Computed values

1. C6H11BrN2O (P-1): DFT-r2SCAN Eg (r2SCAN, no SOC) 3.08 eV
2. CsCuMgF6 (#74): r2SCAN shifted to the HSE06 gap refractive index at 589 nm for light polarized along a 1.62, b-axis refractive index at 589 nm 1.69, refractive index along the c axis at 589 nm 1.61